Formula & Case & Functional & Remark & Result \\
\hline
tetragonal (P42/nmc) Hf0.5Zr0.5O2 with Be on 3.12% of the cation sites and compensating vacancies on 1.56% of the O sites & clamped to the polar phase's (111) plane at -2% biaxial strain, in its own lowest orientation, one quasi-random Zr16Hf15BeO63 cell & HSE06 on r2SCAN+rVV10 geometries & not checked against measurements; the tetragonal cell is distorted, and is tetragonal only on average & calculated energy gap (counting any defect levels) 5.66 eV \\
P21/c HfO$_{2}$ doped with 6.25% Si on cation sites, the dopants filling adjacent cation planes in turn perpendicular to the b axis of the polar phase & relaxed lattice, Hf$_{30}$Si$_{2}$O$_{64}$ simulation cell & DFT-LDA & not checked against measurements & calculated energy gap (counting any defect levels) 3.90 eV \\
Pca2₁ Hf$_{0.5}$Zr$_{0.5}$O$_{2}$ with 12.5% Dy on cation sites, compensated by vacancies on 3.12% of O sites & no applied stress, one quasirandom Hf$_{14}$Zr$_{14}$Dy$_{4}$O$_{62}$ supercell, lowest-energy route found for polarity inversion of 32 f.u., path unconstrained & HSE06 on r2SCAN+rVV10 geometries & 4f levels left out & calculated energy gap (at the transition state) 4.97 eV \\
wurtzite CdS, 180° domain wall, (31$\bar{4}$0) wall plane & IDB* model, kink interval 3½ cells, step mechanism: kink motion & HSE06 on r2SCAN+rVV10 geometries & not checked against measurements; small changes of the gap are unreliable & calculated energy gap (of a single domain, on the supercell's k-mesh) 2.18 eV; calculated energy gap (with the walls, on the supercell's k-mesh) 2.20 eV; ΔE$_{VBM}$ relative to a single domain 0.01 eV; CBM shift with respect to the single domain 0.03 eV \\
a bilayer of GaSe-type In2SSe (Se-In-In-S from the bottom) on InSe in AbbA CaaC stacking & sites lettered from the bottom, anions in capitals, strained to a common lattice & r2SCAN+rVV10 & not checked against measurements & calculated energy gap 1.58 eV \\
aluminum and yttrium co-doped monoclinic HfO$_{2}$ (P21/c) on 6.25% and 6.25% of cation sites respectively, with 3.12% of O sites vacant for charge compensation & cell and ions relaxed to zero stress, single Hf$_{28}$Al$_{2}$Y$_{2}$O$_{62}$ SQS cell & HSE06 on r2SCAN+rVV10 geometries & not checked against measurements & calculated energy gap (counting any defect levels) 5.38 eV \\
polar orthorhombic (Pca21) Hf0.5Zr0.5O2 with Al on 6.25% of the cation sites and compensating vacancies on 1.56% of the O sites & (001) film at -2% biaxial strain, one quasi-random Hf15Zr15Al2O63 cell & r2SCAN+rVV10 & not checked against measurements & calculated energy gap (counting any defect levels) 4.14 eV \\
Al$_{0.75}$Sc$_{0.25}$N (wurtzite), In content 12.5% of cation sites & cell relaxed to zero stress, single Al$_{30}$Sc$_{12}$In$_{6}$N$_{48}$ SQS, all units switched together via the layered hexagonal phase & HSE06 on r2SCAN+rVV10 geometries & - & calculated energy gap (at the transition state) 3.23 eV \\